Calculations on YSeH [P-6m2, No. 187] (+2.4% uniaxial strain along [11-20]) with GGA-PBEsol yield a calculated band gap of 1.23 eV.

Calculations on dolomite CaMgC2O6 (at 8 GPa) with r²SCAN yield a calculated band gap of 5.84 eV.

Calculations on zinc-blende BP [F-43m] with GLLB-SC yield a calculated band gap of 1.82 eV. In the lab, it shows a band gap of 2.0 eV (298 K).

With LDA, we obtain for MgBe2N2 [P-3m1, No. 164] (-0.5% uniaxial strain along [0001]) a calculated band gap of 4.12 eV.

Calculations on wurtzite ZnS with r²SCAN yield a calculated band gap of 2.81 eV. Measurements on it find a band gap of 3.91 eV (2H, 2 K, gap at Gamma).

Calculations on 1T-SnS2 (+1% biaxial strain in the (0001) plane, other dimensions held) with PBE+D3 yield a calculated band gap of 1.33 eV. As measured, unstrained SnS2 (CdI2 type, berndtite, P-3m1) has a band gap of 2.2 eV.

Calculations on ordered Mg0.5Hg0.5S [P-4m2, No. 115] (+2% biaxial strain in the (001) plane, other dimensions held) with HSE06@PBE yield a calculated band gap of 2.02 eV.

With revPBE, we obtain for HfSiC2 [P-4m2] (+2% biaxial strain in the (001) plane, other dimensions held) a calculated band gap of 0.00 eV.

Calculations on Ga3BP4 [P-43m, No. 215] with GGA-PBEsol yield a calculated band gap of 1.12 eV.

Calculations on ordered LiBr0.75Cl0.25 [Pm-3m, No. 221] with PBE0@PBE yield a calculated band gap of 7.38 eV.

Calculations on LaB6 [Pm-3m, No. 221] (+3% uniaxial strain along [001], other dimensions held) with GGA-PBEsol yield a calculated band gap of 0.00 eV.

With PBE+SOC, we obtain for LuAuGe [P6_3mc, No. 186] (at 8 GPa) a calculated band gap of 0.00 eV.

Calculations on zinc-blende GaSb [F-43m, No. 216] (at 4 GPa) with GGA-PBEsol yield a calculated band gap of 0.49 eV. Measurements on GaSb (F-43m) at ambient pressure find a band gap of 0.68 eV (300 K).

Calculations on antifluorite Rb2Se [Fm-3m, No. 225] (at 1 GPa) with GW (G0W0 from PBEsol) yield a calculated band gap of 3.47 eV.

Calculations on B2NP [P-4m2, No. 115] with GW (G0W0 from PBE) yield a calculated band gap of 2.14 eV.

Calculations on YHg [Pm-3m, No. 221] (on the lattice of YZn) with LAK yield a calculated band gap of 0.00 eV.